CrRu₂ [Pnma, orthorhombic] by MACE-MPA-0 (machine-learned potential) -> compression modulus 284 GPa
Mo₂ReSe₆ [Cm, monoclinic] by r2SCAN+D3(BJ) -> average spacing between neighboring layers 6.443 Å
Cu₂AsSe₂S(010) [Cmc2₁, orthorhombic], 11.0 Å film by PBEsol -> surface energy γ 0.1 J m⁻²
TiNiC [P-62m], B substituting for C (next to 3 Ni and 6 Ti), 1 in 9 by r2SCAN -> N(E) within ~0.4 eV of EF 0.577 states/eV per atom
Ge₅SiC [Imm2, orthorhombic] by GFN1-xTB (tight binding) -> N(E) within ~0.4 eV of EF 0.110 states/eV per atom
Rb₄InGa₅ [Imm2, orthorhombic] by PET-OMat-S (machine-learned potential) -> average volume per atom 33 Å³/atom
Zr₅Te₂S₂ [C2/m, monoclinic] by r2SCAN -> average distance between Te and its 6 nearest neighbours 2.988 Å, average distance between S and its 6 nearest neighbours 2.661 Å
ZrRuPdGa(100) [I4̄m2, tetragonal], 8.4 Å film by HSE06 (remark: doubtful: it includes the strain energy of another functional's geometry) -> surface energy γ 2.0 J m⁻²
Ti2RuCoSi2 [Pmn21] by PBEsol -> compression modulus 201 GPa
Ba₄Ag₃Al [Pmm2, orthorhombic] by r2SCAN -> average volume per atom 37 Å³/atom
MgPt2In [P4/mmm], Zn substituting for In, 1 in 8 by HSE06 -> substitutional energy -0.2 eV
CoCu₅Al(100) [I4mm, tetragonal], 5.2 Å film by SevenNet-0 (machine-learned potential) (remark: doubtful: the cells may differ in a second way, such as a distortion that only some of them made, so their differences needn't come from the stated change) -> surface energy γ 1.4 J m⁻²
InGa₃Al₄As₈ [Cm, monoclinic], Ge_As (site 5 of 8), 1 in 24 by r2SCAN+D3(BJ)+SOC (remark: doubtful: it includes the strain energy of another functional's geometry) -> substitutional energy 2.0 eV
AcBr₂I [Cmcm, orthorhombic], neutral Brᵢ, 24-atom cell by HSE06+D3(BJ) -> calculated width of the largest electronic gap close to EF 1.984 eV, calculated gap between the highest occupied and lowest unoccupied levels 0.000 eV
HfPtCuIn [F-43m], (110) surface, 9.1 Å film by PBEsol -> WF 4.3 eV
ScZnSn(100) [Pnma, orthorhombic], 13.3 Å film by HSE06 -> WF 4.3 eV